Computed values

crystal  symmetry  case  functional  remark  energy of formation [eV]
MoS₇SeW₃  Pm, monoclinic  neutral native W interstitial, 24-atom cell, chemical potentials of the pure elements  optB88-vdW  doubtful: it includes the strain energy of another functional's geometry  3.9
AuIn₂Na₃  Fd3̄m, cubic  neutral Au on the Na site, 24-atom cell, chemical potentials of the pure elements  DFT-PBEsol  -  0.2